{"compound": "Si: silicon with 1 C, 1 O, 1 Si and 1 H added, structure 3dd2df", "method": "DFT-r2SCAN", "energy from the start [eV]": -3.97}